DFT results

rhombohedral LaBi₂FeO₆ (R3), 5 GPa; r²SCAN; relative change in volume ΔV/V0: -5.375 %
tetragonal Sr₂BiNbO₆ (I4/m), 5 GPa; PBEsol; relative change in volume ΔV/V0: -3.506 %
hexagonal MgCdC₁₂ (P6/mmm), 10 GPa; PBEsol; relative change in volume ΔV/V0: -15.91 %
4H-SiC, 6 GPa; PBEsol; relative change in volume ΔV/V0: -2.533 %
rhombohedral TeSO₆ (R3̄), 4.5 GPa; PBEsol; relative change in volume ΔV/V0: -3.113 %
HfPb5C3Ge3 (P3m1), at 4 GPa; PBEsol; relative change in volume ΔV/V0: -5.434 %
trigonal LaTiO₃ (P3̄m1), 5 GPa; PBE; relative change in volume ΔV/V0: -3.665 %
hexagonal TaNb₅N₆ (P6̄m2), 10 GPa; PBE; relative change in volume ΔV/V0: -2.891 %